| Formula | Space group | Case | Functional | Remark | Result |
|---|---|---|---|---|---|
| AsB6P2Sb3 | P3m1, trigonal | neutral V(B) (next to 3 As and 1 Sb), 48-atom supercell | DFT-r2SCAN | - | mean outward displacement of first-shell atoms from the defect site 0.008 Å; maximum displacement of a host atom from its unrelaxed position 0.115 Å |
| Co3O6Y | C2/m, monoclinic | Cd(Co) (site 1 of 2), substituted fraction x = 1/9 | DFT-PBEsol | - | substitutional energy 2.26 eV |
| (110) eta-trimanganese dinitride surface | I4/mmm, tetragonal | 4.0-Å-thick slab | HSEsol | not the ground state | net spin moment 2.60 Bohr magnetons per atom |
| IrPt2 | - | thin (10-10)-oriented layer, around 12 Å thick, {211} surface in the parent cubic setting, substitutional Pd on the outermost Pt sites | DFT-HSE06 | - | calculated bandgap energy 0.00 eV |
| C6Cd2N6Os | P-31m, trigonal | neutral V(N), 30-atom supercell | DD-r2SCANH | - | calculated gap between the highest occupied and lowest unoccupied levels 2.601 eV; net spin magnetic moment per cell 1 μ_B; largest atomic spin magnetic moment 0.371 μ_B |
| Pd12Au3Sb | P4/mmm | neutral H interstitial, 32-atom cell | N12 | - | near-Fermi-level density of states (DOS, window half-width ≈ 0.4 eV) 1.014 states/eV per atom |
| CaH4KRb | I4mm, tetragonal | - | OFR2 | - | calculated lowest direct bandgap 3.614 eV |
| RbLiCrO4 | P63 | F substituting for O (5-fold site), 1 in 24 | r2SCAN+rVV10 | - | substitutional energy -0.49 eV |
| (10-10) Bi5GePt3 surface | P31m, trigonal | 5.7-Å-thick slab | DFT-r2SCAN | - | WF 4.12 eV |
| (010) Au4CuGa surface | Cmmm, orthorhombic | 10.9-Å-thick slab | r2SCAN+rVV10 | - | surface energy σ 1.19 J m⁻² |
| MgC2O4 (anhydrous magnesium oxalate) | P2_1/c, monoclinic | neutral V(O) (3-fold site), 28-atom supercell | DD-r2SCANH | - | calculated gap between the highest occupied and lowest unoccupied levels 5.055 eV |
| (11-20) AgCu3 surface | R-3m, rhombohedral | 5.3-Å-thick slab | BEEF-vdW | - | WF 4.54 eV |
| (010) SbSc3Se2 surface | C2/c, monoclinic | 11.7-Å-thick slab | DFT-PBEsol | - | near-Fermi-level density of states (DOS, window half-width ≈ 0.2 eV) 0.654 states/eV per atom |
| B2GeRh5Sc2 | P4/mbm, tetragonal | Si(Ge), substituted fraction x = 1/4 | HSEsol | - | near-Fermi-level density of states (DOS, window half-width ≈ 0.4 eV) 0.170 states/eV per atom |
| Hf3N7Zr4 | C2/m, monoclinic | neutral V(Hf) (site 1 of 2), 42-atom supercell | DFT-HSE06 | - | near-Fermi-level density of states (DOS, window half-width ≈ 0.4 eV) 0.247 states/eV per atom |
| Ru2Si2Zr | I4/mmm, tetragonal | neutral V(Ru), 25-atom supercell | DFT-HSE06 | - | near-Fermi-level density of states (DOS, window half-width ≈ 0.4 eV) 0.308 states/eV per atom |